DFT results

crystal  space group  case  functional  remark  total energy with respect to the P-62m structure [meV atom⁻¹]
Au1 Sc1 Sn1  P-6m2  -  WC  doubtful: it includes the strain energy of another functional's geometry  -12.26
Ag1 Zn5  F-43m  -  SOGGA  doubtful  79.23
YNiIn  P63/mmc  -  MS0  doubtful: it includes the strain energy of another functional's geometry  105.7
Ge1 Mn1 Sc1  I4/mmm  -  r2SCAN+rVV10  doubtful: it includes the strain energy of another functional's geometry  42.80
K1 S1  P6<sub>3</sub>/mmc  starting model isostructural with NiAs  PET-OMat-S (machine-learned potential)  doubtful: it relaxed to a cell whose proportions differ from the given one's by over 8%  563.7
Ru1 Si1 Zr1  Ima2  -  r2SCAN+SOC  doubtful: it includes the strain energy of another functional's geometry  -5.36
Li1 Ni5  R32  -  LDA  doubtful: it includes the strain energy of another functional's geometry  -8.61
Ca2 In1  Cmcm  -  MACE-MPA-0 (machine-learned potential)  doubtful: it relaxed to a cell whose proportions differ from the given one's by over 8%  50.75
Ga1 Rh1 Zr1  Pnma  -  WC  doubtful: it includes the strain energy of another functional's geometry  36.64
Pd2Ge  P4/nmm  -  LDA  doubtful: it includes the strain energy of another functional's geometry  60.75